Computed values

We ran PET-OMAD-S (machine-learned potential) on Ga2GeTe4 [I-4m2] (remark: without LO-TO splitting) and found that its highest zone-center phonon frequency is 192 cm-1.

When Ni2In-type rubidium sulfide is calculated with B3PW91, the calculated smallest direct gap is 3.525 eV.